Calculated properties

Within PBEsol, a neutral silver interstitial in rhombohedral LiCa2AgCl6 (space group R3) (30-atom cell) is found to have a maximum atomic displacement in the host lattice of 0.375 Å.